Simulation summary

Crystal & Space group & Case & Method & ΔH_sol(As on N site) [eV] & ΔH_sol(As on N site) at saturation [eV] & As_N defect relaxation volume ΔV_rel [Å3] \\
\hline
Zr7N8 (zirconium nitride) & No. 2 & dilute As impurity & DFT-r2SCAN & 2.36 & 2.36 & 11.9 \\